According to r2SCAN+SOC, TiTaMoCo (space group F-43m) has a Mo orbital moment for magnetization along the c axis of -0.006 Bohr magnetons.

At the r2SCAN+SOC level, At3Mo (space group P63/mcm, #193) shows an orbital moment μL of Mo with magnetisation parallel to [210] of 0.170 Bohr magnetons.

According to r2SCAN+SOC, Fe2NiPt3 (space group P4/mmm, #123) has a Fe orbital moment for magnetization along the c axis of 0.073 Bohr magnetons, a Fe orbital moment for magnetization along the a axis of 0.071 Bohr magnetons and a Ni orbital moment for magnetization along the a axis of 0.056 Bohr magnetons.

According to r2SCAN+SOC, CrRuRh2 (space group Pmm2) has a Cr orbital moment for magnetization along the b axis of 0.009 Bohr magnetons and a Cr orbital moment for magnetization along the c axis of 0.007 Bohr magnetons.

At the r2SCAN+SOC level, CoNiTi2 (space group P4/mmm, #123) shows a Ti orbital moment for magnetization along the c axis of -0.004 Bohr magnetons, a Co orbital moment for magnetization along the c axis of 0.047 Bohr magnetons and a Ti orbital moment for magnetization along the b axis of -0.015 Bohr magnetons.

According to r2SCAN+SOC, CrSe3Sn (space group R-3, #148) has a Cr orbital moment for magnetization along the c axis of -0.005 Bohr magnetons, a Se orbital moment for magnetization along the c axis of 0.007 Bohr magnetons, a Cr orbital moment for magnetization along the a axis of -0.006 Bohr magnetons and a Se orbital moment for magnetization along the a axis of 0.006 Bohr magnetons.

At the r2SCAN+SOC level, ZnCrP2O7 (space group P-1) shows a Cr orbital moment for magnetization along [0 −0.48 1] of -0.032 Bohr magnetons and a Cr orbital moment for magnetization along [0 1 0.08] of -0.011 Bohr magnetons.

According to r2SCAN+SOC, CuFeGe2Y (space group I-4m2, #119) has a Fe orbital moment for magnetization along the c axis of 0.068 Bohr magnetons and an orbital moment μL of Fe with magnetisation parallel to [110] of 0.064 Bohr magnetons.

At the r2SCAN+SOC level, NiPtRh6 (space group C2/m, #12) shows a Ni orbital moment for magnetization along [1 0 0.44] of 0.066 Bohr magnetons.

According to r2SCAN+SOC, Mn4ScSi2 (space group P42/mnm, #136) has a Mn orbital moment for magnetization along the c axis of 0.014 Bohr magnetons and a Mn orbital moment for magnetization along the a axis of 0.011 Bohr magnetons.

At the r2SCAN+SOC level, B4CrTi3 (space group Pmmm, #47) shows a Cr orbital moment for magnetization along the b axis of -0.011 Bohr magnetons.

At the r2SCAN+SOC level, BaO6RuV (space group P312, #149) shows a Ru orbital moment for magnetization along [0.06 0 1] of -0.013 Bohr magnetons, a V orbital moment for magnetization along [0.06 0 1] of -0.003 Bohr magnetons, an O orbital moment for magnetization along [0.06 0 1] of 0.004 Bohr magnetons, a Ru orbital moment for magnetization along [1 0 −0.05] of -0.016 Bohr magnetons, a V orbital moment for magnetization along [1 0 −0.05] of 0.002 Bohr magnetons and an O orbital moment for magnetization along [1 0 −0.05] of 0.003 Bohr magnetons.